DFT (LDA) run on Ca₃AlO (Pm3̄m, No. 221), -0.5% uniaxial strain parallel to [110] finished: density of electronic states g(E) within roughly 0.2 eV on either side of the Fermi level = 0.741 states/eV per atom